[r²SCAN] In5GaAs3PSb2 (P1, no. 1), +2.4% biaxial strain in the (010) plane, other dimensions held: avg. NN distance r_NN = 2.628 Å, shortest Ga–neighbor distance in the first coordination shell = 2.468 Å, maximum distance from Ga to its first-shell neighbors = 2.555 Å
[r²SCAN] CuAg3 (Pm-3m, no. 221), on the lattice of PdAg3: density of states within about 0.2 eV of the Fermi energy = 0.271 states/eV per atom, direction-averaged Drude plasma frequency = 8.641 eV, orientationally averaged ρλ figure of merit = 8.766 10⁻¹⁶ Ω m²
[HSE] CoPt2Sn (P4/mmm), on the lattice of RhPt2Sn (remark: doubtful: the run may have ended in a false, metastable or unconverged electronic or spin state; without LO-TO splitting): top zone-centre optical mode = 192 cm⁻¹
[r²SCAN] ZrZn (P4/mmm, no. 123): computed band gap = 0.00 eV